{"compound": "copper (Cu)", "space_group": "Fm3̄m, cubic", "system": "unsupported 4.95-nm-thick nanosheet with (111) faces, made, 24-atomic-layer film with current flowing along [101̄] at 300 K", "method": "PBEsol on rescaled r²SCAN geometries", "remark": "not checked against measurements", "ballistic Landauer conductance per unit width at μ − E_F = -0.2 eV [G₀/nm]": 73.2, "ballistic Landauer conductance per unit width at μ − E_F = -0.1 eV [G₀/nm]": 73.6, "ballistic Landauer conductance per unit width at μ − E_F = +0.1 eV [G₀/nm]": 74.6, "ballistic Landauer conductance per unit width at μ − E_F = +0.2 eV [G₀/nm]": 74.6}
{"compound": "Mo", "space_group": "Im-3m", "system": "free-standing 0.73 nm thick (111) film, 8 atomic layers, with 5.8 Cl atoms/nm² adsorbed in an ordered layer on the top face, 300 K, current along [10-1]", "method": "DFT (r2SCAN)", "remark": "not checked against measurements", "ballistic conductance per unit width [G₀/nm]": 5.51, "Sharvin conductance per unit cross section G_Sh/A [×10¹⁵ S/m²]": 0.586, "ballistic conductance per unit area relative to bulk": 0.509, "σ/σ_bulk (same constant τ)": 0.145, "G_bal/G_bal,clean along the same crystal direction": 0.763}